Calculated properties

With r2SCAN, we obtain for wurtzite AlN co-doped with B (12.5% of cation sites) and Y (12.5% of cation sites) (stress-free, one quasi-random Al36B6Y6N48 cell, single domain) (remark: the same calculation in r2SCAN+rVV10 missed its lab check) a piezoelectric constant d33 of 9.2 pm/V, a piezoelectric constant d31 of -4.0 pm/V, a piezoelectric constant d15 of -4.7 pm/V and a piezoelectric constant d33,f of a clamped film (along c) of 5.77 pm/V.
Calculations on Al(C$_{2}$H$_{5}$)$_{3}$ on the Al/Ni-terminated (110) surface of NiAl at an initial CH$_{2}$CHCH$_{2}$ coverage of 2.1 nm⁻² (0.94 nm² cell) with RPBE//rev-vdW-DF2 (remark: the same calculation in rev-vdW-DF2 missed its lab check on clean surfaces) yield an adsorption energy (negative if bound) of 0.55 eV and a change in adsorption energy from the clean surface (positive if weaker) of 0.39 eV.
With transition-state theory on ωB97M-V//r2SCAN+rVV10, we obtain for CF3COOH adsorbed on amorphous Al$_{2}$O$_{3}$ surface bearing 7.2 OH groups per nm² (1.11 nm² cell) (remark: not checked against measurements; one patch of a glass that a learned potential made; the slab has a lower form) a Arrhenius activation energy of molecular desorption (250 °C) of 1.25 eV, a log10 of the rate constant of molecular desorption in s⁻¹ (150 °C) of 3.3, a log10 of the rate constant of molecular desorption in s⁻¹ (250 °C) of 6.2, a log10 of the rate constant of molecular desorption in s⁻¹ (350 °C) of 8.1 and a log10 of the rate constant of molecular desorption in s⁻¹ (450 °C) of 9.5.
Calculations on oxygen interstitial (O_i) in a-In-Ga-Zn-O with In:Ga:Zn = 3:2:1 (at a site where it rests at charge 0 as a peroxide ion, with O bonded to Ga at 1.91 Å, In at 2.16 Å, and O bonded to Zn at 1.98 Å, Ga at 2.01 Å) with DD-PBE0 (remark: a learned potential made the glass; not checked against measurements, and a related check on crystals missed; a single hole may be bound too weakly; one site in one model) yield an effective correlation energy U of -1.08 eV.
Calculations on Al at the Ti position neighboring an O monovacancy in anatase TiO$_{2}$ (charge +2, spin 1/2, about C1 symmetry, nucleus: Ti with 6 O at 1.82 to 2.11 Å, 2.11 Å from the atom with the most spin) with DD-PBE0 on HSE06 geometries (remark: the defect's images may have set the spin's place) yield an isotropic ⁴⁷Ti hyperfine coupling a of 2.50 MHz, an axial ⁴⁷Ti hyperfine coupling b (A∥ = a + 2b) of -0.16 MHz, a quadrupole coupling eQVzz/h of ⁴⁷Ti of 19.4 MHz and a net spin on the atom (in its Voronoi cell) of -0.020 electrons.
With rev-vdW-DF2, we obtain for the band of the symmetric C-H stretch of CH3 bonded to N (2 modes per cell) at the reacting site after the step O-H* + Mo(NtBu)2(NMe2)2 → O-Mo(NtBu)2(NMe2)* + HNMe2 on α-cristobalite SiO2(101) with 4.9 single silanols per nm² (1.6 nm² cell) (remark: not checked against measurements; the product may have lower forms) an infrared intensity (per cell, field normal to the surface) of 38 km/mol.
With r2SCAN+rVV10, we obtain for polar orthorhombic (Pca21) Hf0.5Zr0.5O2 with Gd on 6.25% of the cation sites and compensating vacancies on 1.56% of the O sites (clamped to the polar phase's (111) plane at -1% biaxial strain, in its own lowest orientation, one quasi-random Hf15Zr15Gd2O63 cell) an effective coordination number of Gd of 6.4, a mean bond length of Gd of 2.286 Å, an effective coordination number of Hf of 6.7, a mean bond length of Hf of 2.125 Å, an effective coordination number of Zr of 6.6 and a mean bond length of Zr of 2.136 Å.
Calculations on the gas-phase dissociative ionization e⁻ + Hf(NMe2)(OEt) → Hf(OEt)⁺ + NMe2 + 2 e⁻ with B2GP-PLYP-D3(BJ)//ωB97X-D3(BJ) (remark: not checked against measurements) yield a thermochemical threshold energy at 0 K of 9.92 eV.
With transition-state theory on RPBE//r2SCAN+rVV10, we obtain for the reaction O-H* + O-MoF5* → (O)2MoF4* + HF (later ligand exchange; following O-H* + MoF6 → O-MoF5* + HF; the grafted Mo is bonded to one O and one OH of the surface) on amorphous InGaZnO$_{4}$ with 6.9 OH groups per square nanometer (1.16 nm² cell) (remark: r2SCAN+rVV10 missed its lab check on barriers; one patch of a glass that a learned potential made) a log10 of the rate constant of crossing the barrier in s⁻¹ (100 °C) of 3.9, a log10 of the rate constant of crossing the barrier in s⁻¹ (200 °C) of 5.8, a log10 of the rate constant of crossing the barrier in s⁻¹ (300 °C) of 7.1 and a log10 of the rate constant of crossing the barrier in s⁻¹ (400 °C) of 8.0.
Calculations on the gas-phase dissociative electron attachment e⁻ + CH3C≡CH → CH3CC⁻ + H (parent molecule: propyne) with PBE0-D3(BJ)//ωB97X-D3(BJ) (remark: not checked against measurements) yield a thermochemical threshold energy at 0 K of 2.97 eV.
With transition-state theory on rev-vdW-DF2//r2SCAN+rVV10, we obtain for the reaction Cl* + H* → HCl(g) (recombinative desorption) with one atom from each of two neighbouring top atoms that aren't dimerised (GeH-Cl and GeH-H) on Ge(001)-2×1, otherwise covered with H, at −3.0% in-plane strain (2.41 nm² cell) (remark: r2SCAN+rVV10 missed its lab check on barriers; a lower path may exist) a log10 of the rate constant of crossing the barrier in s⁻¹ (300 °C) of -0.4, a log10 of the rate constant of crossing the barrier in s⁻¹ (400 °C) of 1.6 and a log10 of the rate constant of crossing the barrier in s⁻¹ (500 °C) of 3.1.
With r2SCAN, we obtain for an O atom (bonded to 2 In and 2 Zn; 3.73 Å from the defect) at interstitial H (charge +1; as a hydroxyl; nearest metals Zn at 2.4 Å, Zn at 2.4 Å, In at 2.5 Å, Zn at 2.8 Å and In at 2.9 Å) in In-Ga-Zn oxide (amorphous, 5:1:6 metal atomic ratio) (remark: such values missed their lab check; a learned potential made the glass) a quadrupole coupling C_Q of ¹⁷O of 3.07 MHz and a field-gradient asymmetry η of 0.59.
With B3LYP-D4/C-PCM, we obtain for the third intermediate in the aqueous cleavage of the Si-O bond of Si(OSiH3)3-OH (a cluster model of SiO2) by HF with H3PO4 (3 further explicit waters, etchant at 1 mol/L, its parts already together, associative path; at this point: adduct) a Si-O distance (bond to the leaving group) of 1.993 Å, a Si-F distance (new bond) of 1.688 Å and an angle between the new bond and the bond to the leaving group of 177 degrees.
With scalar-relativistic Hartree-Fock, we obtain for an isolated neutral Tc–Ba atom pair (lowest electronic state found, relative to the separate atoms) (remark: not checked against measurements) an interaction energy (1.4 Å apart) of 51.32 eV, an interaction energy (1.5 Å apart) of 33.85 eV, an interaction energy (1.6 Å apart) of 22.55 eV, an interaction energy (1.8 Å apart) of 10.45 eV, an interaction energy (2 Å apart) of 5.205 eV and an interaction energy (2.2 Å apart) of 3.001 eV.
Calculations on In replacing Si at a full screw dislocation in Si (No. 227) (Burgers vector 1/2⟨110⟩, line along ⟨110⟩, core structure: glide set, reconstructed with a double period, one defect per 15.4 Å of line) with HSE06 on r2SCAN geometries (remark: the same calculation in r2SCAN missed its lab check) yield a binding energy to the dislocation (positive if they attract, charge -1) of 0.54 eV and a binding energy to the dislocation (positive if they attract, charge 0) of 0.81 eV.
Calculations on the reaction RuO4 → RuO4* (in which the surface's Si-N bond parts) at a full inhibitor layer of benzenethiol (bound by PhSH + NH2* → C6H5S* + NH3; 3.4 per nm²) on a-Si$_{3}$N$_{4}$ with an areal density of 4.3 per nm² for NH$_{2}$ and 4.3 per nm² for NH (1.16 nm² cell, gas at 10 Pa) with transition-state theory on r2SCAN+rVV10 (remark: not checked against measurements; from a constrained structure, not a true saddle; its edge-sharing tetrahedra may be unusually reactive; one patch of a glass that a learned potential made; the slab has a lower form; with estimated vibrations) yield a log10 of the prefactor of the reaction from the adsorbed state in s⁻¹ (250 °C) of 12.3 and a log10 of the rate constant of the reaction from the adsorbed state in s⁻¹ (250 °C) of -15.7.